Simulation summary

According to HSE06, an O vacancy near the interface between monoclinic HfO2(001) and amorphous SiO2, HfO2 on top (interface 1, depth 2.0 Å into a-SiO2, 2 silicon neighbors) (remark: one site in one model; a metastable level; a nearby site is lower; a lower state of another sort isn't counted; this method missed its lab check; includes rebonding) has a vertical level above the valence band of monoclinic HfO2, charge +1 to 0 of 5.93 eV, a relaxation energy after the vertical transition from charge +1 to 0 of 1.91 eV, a vertical level above the valence band of monoclinic HfO2, charge 0 to +1 of 0.40 eV, a relaxation energy after the vertical transition from charge 0 to +1 of 3.63 eV and a ΔQ = (Σ mi ΔR_i²)^½ between charge states +1 and 0 of 12.8 amu^½ Å.